Calculated properties

- Rh<sub>8</sub>V [I4/mmm, no. 139], at 3 gigapascals: r2SCAN volume strain ε<sub>V</sub> -1.053 %
- ordered Hf<sub>0.75</sub>Zr<sub>0.25</sub>Se<sub>0.75</sub>Te<sub>1.25</sub> [P3m1, no. 156], at 4 gigapascals: r²SCAN+D3(BJ) volume strain ε<sub>V</sub> -9.773 %
- Cu<sub>4</sub>Ni [P4<sub>2</sub>/m, no. 84], at 8 gigapascals: r2SCAN volume strain ε<sub>V</sub> -4.036 %
- titania [P6<sub>3</sub>/mmc, no. 194], at 6 gigapascals: PBEsol volume strain ε<sub>V</sub> -5.451 %
- CrO<sub>8</sub>SiY<sub>2</sub> [I-4, no. 82], at 4 gigapascals: r2SCAN volume strain ε<sub>V</sub> -2.297 %
- Hf<sub>3</sub>Rh<sub>2</sub>Ru [P4/mmm, no. 123], at 4 gigapascals: r2SCAN volume strain ε<sub>V</sub> -1.900 %
- Cl<sub>2</sub>FSn [I4/mmm, no. 139], at 4 gigapascals: HSE06 volume strain ε<sub>V</sub> -8.644 %
- AlNi<sub>12</sub>P<sub>3</sub> [P4/mmm, no. 123], at 12 gigapascals: r2SCAN volume strain ε<sub>V</sub> -4.720 %
- hexagonal MnNiSi, at 3 gigapascals: PBEsol volume strain ε<sub>V</sub> -1.484 %
- Ga<sub>4</sub>N<sub>3</sub>P [R3m, no. 160], at 2 gigapascals: r2SCAN volume strain ε<sub>V</sub> -1.306 %
- Se<sub>4</sub>Ti<sub>5</sub> [I4/m, no. 87], at 7.5 gigapascals: r2SCAN volume strain ε<sub>V</sub> -6.832 %
- LuN<sub>2</sub>Y [P-3m1, no. 164], at 16 gigapascals: r2SCAN volume strain ε<sub>V</sub> -7.452 %
- C<sub>2</sub>TaTi<sub>3</sub>Tl<sub>2</sub> [P3m1, no. 156], at 1.5 gigapascals: r2SCAN volume strain ε<sub>V</sub> -1.013 %
- C<sub>4</sub>Cr<sub>4</sub>Sc [I4/m, no. 87], at 2 gigapascals: r2SCAN volume strain ε<sub>V</sub> -0.895 %
- BiFeO<sub>4</sub> [I4<sub>1</sub>/a, no. 88], at 3 gigapascals: r2SCAN volume strain ε<sub>V</sub> -2.417 %
- Cl<sub>4</sub>GaHg [P-1, no. 2], at 1 gigapascals: HSE06+D3 (remark: doubtful: two programs disagree under rev-vdW-DF2) volume strain ε<sub>V</sub> -9.354 %
- C<sub>3</sub>H<sub>9</sub>Br<sub>2</sub>IS [C2/c, no. 15], at 2 gigapascals: HSE06 volume strain ε<sub>V</sub> -21.00 %
- Fe<sub>7</sub>Nb<sub>6</sub> [R-3m, no. 166], at 2 gigapascals: PBEsol volume strain ε<sub>V</sub> -0.961 %
- MoSiO2 [P3m1], at 1 GPa: r²SCAN+rVV10 volume strain ε<sub>V</sub> -0.933 %
- FeMnNiPt [P4mm, no. 99], at 6 gigapascals: PBEsol (remark: not the ground state) volume strain ε<sub>V</sub> -2.989 %
- lanthanum orthotantalate [I4<sub>1</sub>/a, no. 88], at 20 gigapascals: r2SCAN volume strain ε<sub>V</sub> -12.76 %
- Cd<sub>3</sub>Pb<sub>2</sub>SeTe<sub>4</sub> [I4mm, no. 107], at 3 gigapascals: r2SCAN volume strain ε<sub>V</sub> -5.466 %
- TaV2Nb2Si10 [I4/mmm], at 2.5 GPa: r2SCAN volume strain ε<sub>V</sub> -1.336 %
- C<sub>20</sub>H<sub>20</sub>F<sub>6</sub>O<sub>4</sub>PS<sub>12</sub> [P-1, no. 2], at 0.5 gigapascals: r²SCAN+D3(BJ) volume strain ε<sub>V</sub> -3.305 %